First-principles data

- Na2HgBr4 (space group Cmmm), neutral Hg-on-Na antisite, 28-atom cell: DFT-PBEsol M_tot per cell 0.924 μB, max. atomic spin moment m_s 0.373 μB
- Co6Al5Ge (space group Cmmm): DFT (r2SCAN) magnetic moment per atom 0.2 μ_B/atom
- TiMoSi4 (space group C2/m), (001) surface, 21.2 Å film: DFT (r2SCAN) surface energy per unit area 1.3 J/m^2
- TiTa4Mo5(110) slab (space group P4/mmm), film thickness 9.0 Å: hybrid DFT (HSE06) (remark: doubtful: it includes the strain energy of another functional's geometry) surface energy per unit area 2.8 J/m^2
- TaW4Mo(010) slab (space group P21/m), film thickness 8.9 Å: hybrid DFT (HSE06) N(E) within ~0.2 eV of E_F 0.535 states/eV per atom
- Hf2TiNi2 (space group Immm), (001) surface, 12.6 Å film: DFT-PBEsol electron work function 3.3 eV
- MoSi3C4 (space group Pmm2), Ga_Si center (site 2 of 2), with 8.33% gallium: DFT (r2SCAN) N(E) within ~0.4 eV of E_F 0.307 states/eV per atom
- AgCu2 (space group P3112), (0001) surface, 13.0 Å film: DFT-PBEsol N(E) within ~0.2 eV of E_F 0.327 states/eV per atom
- orthorhombic gersdorffite (nickel arsenic sulfide), (010) face, film thickness 5.6 Å: DFT (r2SCAN) electron work function 4.9 eV
- WIr2Rh (space group Amm2), neutral Rh_W center (site 2 of 2), 32-atom cell, chemical potentials of the pure elements: rMS-RPBEl (remark: doubtful: it includes the strain energy of another functional's geometry) formation energy E_f 1.8 eV
- LaZrCu(001) slab (space group Cmcm), film thickness 12.3 Å: r²SCAN+D3(BJ) N(E) within ~0.2 eV of E_F 1.060 states/eV per atom
- L11 PdAg (space group R-3m), neutral Ag-on-Pd antisite, 32-atom cell, Pd-rich: SG4 (remark: doubtful: it includes the strain energy of another functional's geometry) formation energy E_f 0.1 eV
- V2MoMn (space group F-43m): WC N(E) within ~0.2 eV of E_F 0.554 states/eV per atom, Fermi velocity averaged over the Fermi surface 4.869 10⁵ m/s
- TlHgCl3(001) slab (space group Pnma), film thickness 13.9 Å: DFT-PBEsol mean NN distance 2.609 angstrom, slab thickness d between the centres of the outermost atoms 12.55 angstrom, shortest nearest-neighbor distance 2.374 angstrom
- YSc2Al (space group P4/mmm), neutral Al_Y center, 32-atom supercell: DFT (r2SCAN) N(E) within ~0.4 eV of E_F 1.155 states/eV per atom
- CoCuPt2NiAl5 (space group Amm2): HSE12 calculated E_g 0.0 eV
- PbCdSn2Se4 (space group P2/m): WC calculated gap between the highest occupied and lowest unoccupied levels 0.000 eV
- NaCrF6(001) slab (space group Fm-3m), film thickness 4.1 Å: r²SCAN+rVV10 ionisation energy 8.0 eV
- CrMo2CN2 (space group P-6m2), (11-20) surface, 4.2 Å film: PET-OMat-S (machine-learned potential) surface energy per unit area 2.6 J/m^2
- Ti2V3Al (space group Amm2): DFT (r2SCAN) E_f -0.1 eV/atom
- InAl3As3Sb(11-20) slab (space group P3m1), film thickness 10.4 Å: DFT-PBEsol electron affinity χ 4.0 eV
- Hf3RhS6(11-20) slab (space group R-3), film thickness 9.1 Å: hybrid DFT (HSE06) N(E) within ~0.2 eV of E_F 0.218 states/eV per atom
- SrY2S3 (space group P-3m1): hybrid DFT (HSE06) calculated E_g 0.0 eV
- L21 MnCo2Sn, Pb_Sn center, substituted fraction x = 1/8: r²SCAN+rVV10 N(E) within ~0.4 eV of E_F 0.550 states/eV per atom, spin polarization near the Fermi level -0.91 %, M_tot per cell 41.77 μB, max. atomic spin moment m_s 3.472 μB